Computed values

Task: estimate the HSE06 result for B on Al's site next to interstitial H in wurtzite AlN [P63mc] (in its lowest form at each charge) (remark: not checked against measurements).
Answer: ΔE^f (q = +1, E_F = E_v, hydrostatic, ΔV/V_0 = -1.5%) -65 meV, ΔE^f (q = +1, E_F = E_v, hydrostatic, ΔV/V_0 = +1.5%) 61 meV, strain-induced shift in formation energy under -2% in-plane biaxial strain on (001), q = +1, E_F = E_VBM -242 meV, strain-induced shift in formation energy under +2% in-plane biaxial strain on (001), q = +1, E_F = E_VBM 201 meV, ΔE_form (-1% strain, uniaxial stress ∥ [100], q = +1, E_F at VBM, most stable orientation) -127 meV and ΔE_form (+1% strain, uniaxial stress ∥ [100], q = +1, E_F at VBM, most stable orientation) -2 meV

Task: estimate the r²SCAN+rVV10 result for wurtzite GaN with Lu on 8.33% of the cation sites ((0001) film at +1% biaxial strain, one quasi-random Ga44Lu4N48 cell, lowest unconstrained path found for polarization reversal in 48 formula units).
Answer: volume per cation site (TS) 24.05 Å3, axial ratio c/a of the saddle-point configuration 1.613 and theoretical energy gap (at the transition state) 2.06 eV

Q: What does B2GP-PLYP-D3(BJ)//ωB97X-D3(BJ) give for the gas-phase dissociative ionization e⁻ + SnCl2I → SnCl2 + I⁺ + 2 e⁻ (remark: not checked against measurements)?
A: The thermodynamic threshold energy at 0 K is 11.04 eV.

Q: What does r²SCAN on r²SCAN+rVV10 geometries give for a surface Si atom (bonded to 3 Si, and to I of the adsorbate; 1.9 Å below the adsorbate-free surface's top heavy atom) beside reacted SiH2I2 (split into ClH2ISi (with Cl from the slab, with no bond to the surface) and I (on Si)) on Si(100)-(2×1) with two Cl atoms per dimer, one at each end (at a coverage of 0.85/nm²) (remark: other products may be lower)?
A: The Q_Bader of Si (ground state) is 0.43 e and the net Bader charge of the core-ionized silicon atom, core-hole charge included is -0.94 e.

Q: What does harmonic transition-state theory on rev-vdW-DF2 give for RuI* → Ru* + I* on Ru(0001) (remark: this method missed its lab check on barriers; an earlier saddle may be higher)?
A: The log10 of the reverse rate constant in s⁻¹ at 300 °C, per site at unit coverages is 7.8.

Task: estimate the HSE06 ΔSCF on r²SCAN geometries result for an O atom (neighbours Ga at 1.85 Å (which has 4 O), Ga at 1.86 Å (4 O), In at 2.21 Å (5 O); 2.96 Å from the defect) at an O vacancy holding one H (charge +1; as H on metal; the missing O was bonded to 2 In and 1 Ga; nearest metals Ga at 2.0 Å, In at 2.1 Å, In at 2.7 Å, Ga at 3.0 Å and Zn at 3.3 Å) in a-InGaZnO4 at a low density of 5.53 g/cm³ (remark: not checked against measurements; a learned potential made the glass; without the cell's charged background, about 0.2 eV higher per unit of positive charge).
Answer: O 1s chemical shift in binding energy, referenced to the average of all O sites in the defect-free film 0.27 eV

Task: estimate the HSE06 at r²SCAN's lattice result for the N(O)–H(i) center in monoclinic HfO2 [P2_1/c, monoclinic] (C1-symmetric defect at the 3-fold O site, q = 0).
Answer: H···O distance from the defect H atom to the nearest acceptor it points toward 2.127 Å and bond length r(N–H) in the defect centre 1.023 Å

Task: estimate the RPBE result for a single Mo adatom on the Rh(111) surface (without surface reaction) (remark: the same calculation in r2SCAN+rVV10 missed its lab check).
Answer: energy released on adsorbing a free atom from vacuum (positive if exothermic) 4.33 eV